{"formula": "baddeleyite-type HfO2", "case": "zirconium incorporated on the hafnium sublattice adjacent to an oxygen vacancy (ZrHf–VO), charge -2, on the O site with 4 Hf at 2.14 to 2.25 Å, atom: Hf with 6 O at 2.11 to 2.24 Å, 2.0 Å from the defect", "xc": "HSE06 ΔSCF on r²SCAN geometries", "remark": "such values missed their lab check, which had only other elements; the ground state's spin is unsure; the frozen core may make Hf's shifts 10 to 20% too large", "Hf 4f binding energy shift with respect to the pristine bulk [eV]": -2.17}